Simulation summary

crystal & system & theory & remark & result \\
\hline
amorphous InGaZnO4 (cooled at 3 K/ps) & Zn atom (bonded to 4 O; 3.81 Å from the defect) at interstitial H (charge -1; as a hydroxyl; nearest metals Ga at 2.4 Å, Zn at 2.5 Å, Ga at 2.5 Å, Zn at 2.7 Å and Zn at 2.8 Å) & HSE06 on r2SCAN geometries & such values missed their lab check; a learned potential made the glass; it may ionize in a larger cell; metals trap two of the electrons, and in HSE06 such forms are almost never as stable as charge +1; includes a lasting rearrangement of the glass; the sign means little, as η is near 1 & QCC C_Q for Zn-67 15.4 MHz \\
amorphous indium zinc oxide with an atomic In:Zn ratio of 1:3 & Zn atom (neighbours O at 1.89, 1.99, 2.00 and 2.02 Å; nearest metal Zn at 2.61 Å; 3.93 Å from the defect) at interstitial H (charge +1; as a hydroxyl; nearest metals Zn at 2.5 Å, In at 2.6 Å, Zn at 2.6 Å, Zn at 2.6 Å and Zn at 2.6 Å) & LAK on r2SCAN geometries & such values missed their lab check; a learned potential made the glass & QCC C_Q for Zn-67 -17.5 MHz; EFG asymmetry parameter η 0.69 \\
a-In–Ga–Zn–O with cation ratio In:Ga:Zn = 4:2:3 & Zn atom (bonded to 4 O at 1.91 to 2.02 Å), defect-free quenched configuration #1 & r2SCAN meta-GGA & such values missed their lab check; a learned potential made the glass & QCC C_Q for Zn-67 -22.6 MHz; EFG asymmetry parameter η 0.24 \\
a-In–Ga–Zn–O with cation ratio In:Ga:Zn = 1:1:2 & Zn atom (with a share of the trapped electrons; neighbours O at 1.94, 2.02 and 2.17 Å; nearest metal In at 2.63 Å; 2.33 Å from the defect) at interstitial H (charge -1; as a hydroxyl; nearest metals Zn at 2.3 Å, Zn at 2.4 Å, In at 2.5 Å, Zn at 2.8 Å and Zn at 3.1 Å) & r2SCAN meta-GGA & such values missed their lab check; a learned potential made the glass; metals trap two of the electrons, and in HSE06 such forms are almost never as stable as charge +1 & QCC C_Q for Zn-67 22.3 MHz; EFG asymmetry parameter η 0.42 \\
a-In–Ga–Zn–O with cation ratio In:Ga:Zn = 1:3:6 & Zn atom (bonded to 4 O; 3.76 Å from the defect) (the higher in coupling of 2 such) at an O vacancy (charge 0; the missing O was bonded to 1 In, 1 Ga and 2 Zn; nearest metals Ga at 1.7 Å, Zn at 1.7 Å, Zn at 1.9 Å, In at 2.8 Å and Ga at 3.5 Å) & r2SCAN meta-GGA & such values missed their lab check; a learned potential made the glass & QCC C_Q for Zn-67 18.0 MHz; EFG asymmetry parameter η 0.72 \\
amorphous In-Zn oxide (In:Zn = 1:1) & Zn atom (bonded to 4 O; 3.08 Å from the defect) at an O vacancy holding two H (charge +2; as one H on metal and a hydroxyl; the missing O was bonded to 2 In and 1 Zn; nearest metals Zn at 1.9 Å, In at 2.0 Å, In at 2.3 Å, In at 3.2 Å and In at 3.4 Å) & r2SCAN meta-GGA & such values missed their lab check; a learned potential made the glass & QCC C_Q for Zn-67 -21.7 MHz; EFG asymmetry parameter η 0.49 \\
amorphous indium zinc oxide with an atomic In:Zn ratio of 1:5 & Zn atom (bonded to 4 O; 3.55 Å from the defect) at an O vacancy (charge 0; the missing O was bonded to 1 In and 4 Zn; nearest metals Zn at 1.7 Å, Zn at 1.7 Å, In at 2.3 Å, Zn at 2.3 Å and Zn at 2.4 Å) & LAK on r2SCAN geometries & such values missed their lab check; a learned potential made the glass; it may ionize in a larger cell & QCC C_Q for Zn-67 -11.2 MHz \\
a-In–Ga–Zn–O with cation ratio In:Ga:Zn = 2:1:2 & Zn atom (with a share of the trapped electrons; neighbours O at 1.94, 1.99 and 2.03 Å; nearest metal In at 2.56 Å; 1.8 Å from the defect) at an O vacancy (charge 0; the missing O was bonded to 2 In and 2 Zn; nearest metals Zn at 1.8 Å, In at 1.9 Å, Zn at 2.2 Å, In at 2.5 Å and In at 2.9 Å) & HSE06 on r2SCAN geometries & such values missed their lab check; a learned potential made the glass; it may ionize in a larger cell; the sign means little, as η is near 1 & QCC C_Q for Zn-67 20.2 MHz; EFG asymmetry parameter η 0.92 \\